First-principles data

intermetallic IrSn8 in #189 | AM05 | formation energy -0.10 eV per atom